DFT results

Calculations on the calcium gold indium germanide Ca₂Au₃In₄Ge₂ (Cmmm, no. 65) with r2SCAN yield an electrons per atom (filled shells, Ge 4s) of 1.5, a band centre from the Fermi level (filled shells, Ge 4s) of -8.70 eV, an electrons per atom (filled shells, Ge 4p) of 3.3 and a band centre from the Fermi level (filled shells, Ge 4p) of -3.00 eV.
With r2SCAN, we obtain for Li2(BH4)(NH2) (R-3) a hole mass (in the ab plane) of 19 m_e.